[PBEsol+DMFT] Ba2ZrNbO6 (space group Fm-3m), at 6 GPa: largest screened d-shell local moment in the paramagnetic phase = 0.251 μ_B, largest instantaneous d-electron local moment = 1.456 μ_B, effective mass enhancement = 1.247
[PBEsol+DMFT] Ti2Si (space group P63/mmc): largest screened d-shell local moment in the paramagnetic phase = 0.128 μ_B, largest instantaneous d-electron local moment = 1.648 μ_B
[PBEsol+DMFT] aluminium orthovanadate (space group P2/c, No. 13): largest screened d-shell local moment in the paramagnetic phase = 0.042 μ_B, largest instantaneous d-electron local moment = 1.440 μ_B
[PBEsol+DMFT] In2Cu3Ni (space group P-3m1, No. 164), biaxial ε_∥ = -1.2%, (10-10) plane: largest screened d-shell local moment in the paramagnetic phase = 0.054 μ_B, largest instantaneous d-electron local moment = 0.941 μ_B, effective mass enhancement = 1.141
[PBEsol+DMFT] AgCuNb (space group P63/mmc, No. 194): largest screened d-shell local moment in the paramagnetic phase = 0.081 μ_B, largest instantaneous d-electron local moment = 1.774 μ_B, effective mass enhancement = 1.115
[PBEsol+DMFT] ordered Hf0.5Zr0.5Mn2 (space group F-43m, No. 216), uniaxial strain ε = +0.5% along [110]: largest screened d-shell local moment in the paramagnetic phase = 0.821 μ_B, largest instantaneous d-electron local moment = 2.185 μ_B, effective mass enhancement = 1.845
[PBEsol+DMFT] lutetium dititanate (space group C2/m, No. 12): largest screened d-shell local moment in the paramagnetic phase = 0.000 μ_B, largest instantaneous d-electron local moment = 1.195 μ_B
[PBEsol+DMFT] AlCo2La (space group R-3m, No. 166), lattice fixed to that of LaPd2Al: largest screened d-shell local moment in the paramagnetic phase = 0.548 μ_B, largest instantaneous d-electron local moment = 1.513 μ_B, effective mass enhancement = 1.788